Calculated properties

1. Nd2Sn2O7 (Fd-3m): r2SCAN number of electrons in occupied 5d states per Nd atom 1.2, occupied Nd 5d band center relative to the valence band maximum -2.26 eV, number of electrons in occupied 5s states per Sn atom 0.7, occupied Sn 5s band center relative to the valence band maximum -5.98 eV, number of electrons in occupied 5p states per Sn atom 0.9, occupied Sn 5p band center relative to the valence band maximum -3.36 eV
2. SnCu4P10 (No. 160): r²SCAN with spin–orbit coupling valence-band spin-splitting energy 0.00 meV, SOC-induced conduction-band spin splitting 0.00 meV, SOC-induced spin-splitting parameter α (conduction band) 0.11 eV Å
3. AuCeRbTe3 (No. 63): r²SCAN+rVV10 magnetic moment per atom 0.00 Bohr magnetons per atom
4. Ba2MnGe2O7 (P-421m): r²SCAN+U electron mass m* in the basal (ab) plane 0.42 m₀, electron mass parallel to the c-axis 0.46 m₀
5. Y9Ga5S21 (R3): r2SCAN avg. Bader charge (Y) 2.06 e, avg. Bader charge (Ga) 1.32 e, avg. Bader charge (S) -1.20 e
6. Os2BaF12 (No. 2): r²SCAN+rVV10 shifted to the HSE06 gap refractive index at 589 nm in a direction 47° from the b axis 1.68, refractive index at 589 nm in a direction 16° from the a axis 1.70, RI at 589 nm (35° from the c axis) 1.71
7. Ga3Ir4Co (No. 139): r2SCAN orbital-resolved DOS at E_F for Co 3d (eV⁻¹ per Co atom) 0.28, orbital-resolved DOS at E_F for Ir 5d (eV⁻¹ per Ir atom) 0.20, orbital-resolved DOS at E_F for Ga 4s (eV⁻¹ per Ga atom) 0.008, orbital-resolved DOS at E_F for Ga 4p (eV⁻¹ per Ga atom) 0.058
8. KEuS2 (R-3m): r²SCAN+rVV10 C11 82.9 GPa, C12 22.4 GPa, C13 26.3 GPa, C33 62.8 GPa, C44 26.4 GPa, C14 9.9 GPa
9. GaCu2Y (No. 194): r2SCAN width of the hyperbolic frequency range 0.00 eV, absorptive part ε_2 of the interband dielectric function averaged from 800 to 2500 nm 24
10. Al4Au3ZrLa2 (No. 115): r2SCAN nearest-neighbour Au–Al distance 2.55 angstrom, nearest-neighbour Zr–Al distance 2.78 angstrom, nearest-neighbour La–Al distance 3.31 angstrom
11. CaPtP2O8 (No. 147): r2SCAN electron effective mass for density of states calculations 16 m₀, effective density of states in the conduction band at 300 K 1.6e+21 cm^-3, energy distance from the lowest conduction band to the next 0.00 eV, valence-band hole effective mass 4.4 m₀, density-of-states mass m_d* for holes 8.5 m₀, N_V (300 K) 6.2e+20 cm^-3
12. AlMoW2 (No. 40): r2SCAN C44 182 GPa, C55 122 GPa, C66 122 GPa
13. C16H11N3O2 (No. 2): r²SCAN+rVV10 number of electrons in occupied 2p states per C atom 2.7, occupied C 2p band center relative to the valence band maximum -5.25 eV, number of electrons in occupied 1s states per H atom 0.7, occupied H 1s band center relative to the valence band maximum -6.22 eV, number of electrons in occupied 2p states per O atom 4.5, occupied O 2p band center relative to the valence band maximum -4.67 eV
14. Sn3MoV12 (No. 47): r2SCAN resistivity–mean free path product along the worst axis 23.1 ×10⁻¹⁶ Ω m²
15. orthorhombic cesium lead tribromide (No. 62): r²SCAN+rVV10 shifted to the HSE06 gap RI (long-wavelength limit) 2.00, electronic contribution to the dielectric constant 3.99, n at 589 nm 2.07, birefringence Δn at long wavelengths 0.054, birefringence at 589 nm 0.063, V-number 18
16. Cu5Si (P4/mmm): r2SCAN absorption cross section per unit volume of a small sphere in water from 400 to 700 nm 17 μm²/μm³, absorption cross section per unit volume of a small sphere in water from 700 to 1350 nm 3.2 μm²/μm³
17. SnScAuSeS2 (No. 63): r2SCAN C11 85.5 GPa, C12 30.9 GPa, C13 30.6 GPa, C22 60.4 GPa, C23 27.9 GPa, C33 166 GPa
18. Ga4CuIrSr2 (No. 38): r2SCAN number of electrons in occupied 5d states per Ir atom 8.2, occupied Ir 5d band center relative to the Fermi level -2.64 eV, number of electrons in occupied 3d states per Cu atom 9.7, occupied Cu 3d band center relative to the Fermi level -3.53 eV, number of electrons in occupied 4s states per Ga atom 1.3, occupied Ga 4s band center relative to the Fermi level -6.34 eV
19. C14H14Cu2I2N4 (No. 2): r²SCAN+rVV10 density-of-states mass m_d* for holes 7.8 m₀, N_V (300 K) 5.4e+20 cm^-3, VB1–VB2 splitting 0.11 eV
20. PtCo5 (No. 189): r2SCAN average Bader volume per Co atom 10.5 Å³, average Bader volume per Pt atom 16.8 Å³
21. C12H24Br2CaN6O7 (No. 5): r²SCAN+rVV10 number of electrons in occupied 1s states per H atom 0.5, occupied H 1s band center relative to the valence band maximum -6.70 eV, number of electrons in occupied 4p states per Br atom 5.6, occupied Br 4p band center relative to the valence band maximum -1.19 eV
22. RuY3I3 (No. 11): r²SCAN+rVV10 incompressibility 31 GPa
23. Co3MnSi4 (No. 146): r2SCAN Drude plasma energy ħΩ_p 0.58 eV, square root of the mean-square Fermi velocity 1.74 ×10⁵ m/s, ρ_0λ product 284 ×10⁻¹⁶ Ω m², minimum plasma frequency 0.34 eV, ω_p,max 0.88 eV, ρλ product along the best axis 137 ×10⁻¹⁶ Ω m²
24. Ga12Rh6La (No. 166): r2SCAN number of electrons in occupied 5d states per La atom 2.0, occupied La 5d band center relative to the Fermi level -2.58 eV, number of electrons in occupied 4f states per La atom 0.2, occupied La 4f band center relative to the Fermi level -1.31 eV, number of electrons in occupied 4d states per Rh atom 8.4, occupied Rh 4d band center relative to the Fermi level -2.72 eV
25. Cu2PO4 (No. 2): r2SCAN C44 24.9 GPa, C55 27.1 GPa, C66 46.5 GPa, C14 2.6 GPa, C15 6.7 GPa, C16 -38.6 GPa
26. TlScS2O8 (No. 12): r2SCAN VB1–VB2 splitting 0.03 eV
27. Pd4ZrCa3 (No. 123): r2SCAN number of electrons in occupied 4d states per Zr atom 3.0, occupied Zr 4d band center relative to the Fermi level -2.60 eV, number of electrons in occupied 4d states per Pd atom 9.5, occupied Pd 4d band center relative to the Fermi level -3.01 eV
28. ZrMnSe3 (No. 11): r²SCAN+rVV10 avg. Bader charge (Mn) 1.16 e, avg. Bader charge (Zr) 2.01 e, avg. Bader charge (Se) -1.06 e
29. Ga2MnHf6 (No. 189): r2SCAN modulus of elasticity in shear 58.2 GPa, Young's modulus (Y) 148 GPa, Poisson coefficient 0.28, crystal density 12 g/cc, K 110 GPa, universal anisotropy index A^U 1.1
30. InFeF6 (No. 163): r²SCAN+U electron mass m* in the basal (ab) plane 42 m₀
31. CoLaGe2 (No. 63): r2SCAN calculated band gap E_g 0.00 eV
32. Mn3Co (P-1): r2SCAN C11 258 GPa, C12 34.5 GPa, C13 23.0 GPa, C22 227 GPa, C23 51.6 GPa, C33 246 GPa